Calculated properties

## O vacancy decorated with NH near the interface of amorphous La$_2$O$_3$ on amorphous SiO$_2$, a-La$_2$O$_3$ side of interface 1, d = 1.8 Å
DFT (r2SCAN) results
remark: one site in one model; shallow levels aren't counted; the passivant doesn't stay bonded at the defect; includes a wider rearrangement of the stack; a more oxidized form may be more stable; its depth differs with its charge
thermodynamically stable charge state with E$_F$ at the valence band maximum of amorphous La$_2$O$_3$: 6 e
q(E$_F$ = E$_{CBM}$), a-La$_2$O$_3$: -2 e